Calculated properties

hexagonal Ni1 Rh2 Sc3 Sn3 (P-62m) | r2SCAN meta-GGA | N(EF) 0.27 per eV per atom
Ba2ZnSn3 (Fmmm) | r2SCAN meta-GGA | N(EF) 0.45 per eV per atom
monoclinic Ag5 Al4 (C2/m) | r2SCAN meta-GGA | N(EF) 0.26 per eV per atom
orthorhombic Ba4 Si3 Zn1 (Pmm2) | r2SCAN meta-GGA | N(EF) 0.28 per eV per atom
cubic Cr1 Fe7 (Fm-3m) | r2SCAN meta-GGA | N(EF) 0.78 per eV per atom
tetragonal Ca1 La1 Y1 (P4/nmm) | r2SCAN meta-GGA | N(EF) 1.08 per eV per atom
MgHf2In5 (Pbam) | r2SCAN meta-GGA | N(EF) 0.37 per eV per atom
SrCa4Al5Sn (P-6m2) | r2SCAN meta-GGA | N(EF) 0.37 per eV per atom
Y2Ni3Cu (P63/mmc) | r2SCAN meta-GGA | N(EF) 0.47 per eV per atom
cubic Al2 Sc1 Y1 (Fm-3m) | r2SCAN meta-GGA | N(EF) 0.32 per eV per atom
monoclinic Fe1 Pd6 Zn5 (C2/m) | r2SCAN meta-GGA | N(EF) 0.27 per eV per atom
tetragonal La1 P1 Rh2 Sn1 (P4/nmm) | r2SCAN meta-GGA | N(EF) 0.55 per eV per atom